First-principles data

| Crystal | Space group | System | Functional | Remark | E_surf [J m⁻²] |
|---|---|---|---|---|---|
| InGa3Al2As6 | C2 | (100) surface, 12.1 Å film | r2SCAN+D3(BJ)-ATM | doubtful: it includes the strain energy of another functional's geometry | 0.9 |
| Al5 Nb1 Ni2(100) | #139 | 9.8 Å thick film | HSE06 hybrid DFT | doubtful: it includes the strain energy of another functional's geometry | 1.8 |
| P1 Ru1 Ti1(10-10) | #189 | 16.1 Å thick film | GGA-PBEsol | - | 2.6 |
| As1 Pd1 Y1(100) | #62 | 13.9 Å thick film | vdW-DF-cx | doubtful: it includes the strain energy of another functional's geometry | 1.7 |
| Al1 C2 Nb1(11-20) | #166 | 9.3 Å thick film | GGA-PBEsol | - | 2.9 |
| Cu1 Ir1 S2(100) | #10 | 11.8 Å thick film | r2SCAN meta-GGA | - | 0.9 |
| Ta2 Ti1(110) | #139 | 11.6 Å thick film | GGA-PBEsol | - | 2.3 |
| Ca3SnSe4 | P4/mmm | (110) surface, 14.7 Å film | r2SCAN+SOC | - | 0.4 |
| Al1 Sc2 Zn3(10-10) | #194 | 13.6 Å thick film | GGA-PBEsol | - | 1.5 |
| In2Ga3P5 | I-4m2 | (100) surface, 5.9 Å film | GGA-PBEsol | - | 0.8 |
| Ag2 B1 Ba1 Se4(100) | #121 | 6.8 Å thick film | GGA-PBEsol | - | 0.4 |
| Cu1 Ti4 Zn1(110) | #123 | 8.2 Å thick film | r2SCAN meta-GGA | - | 2.1 |